Computed values

compound, symmetry, case, theory, calculated bandgap energy [eV]
FeMnNiPt, P4mm, "+3% (100) biaxial strain, out-of-plane dimension fixed", LDA, 0.0
Bi₂Te₃, -, "ultrathin sheet, +2% in-plane biaxial strain", PBE, 0.8